First-principles data

## tetragonal Al5 Ga1 Sc2 in P4/mmm, #123
r²SCAN+rVV10 results
density: 3.63 g/cm³
energy above competing phases: 0 meV/atom
cohesive energy: 4.27 eV/atom
states at Fermi level: 0.30 per eV per atom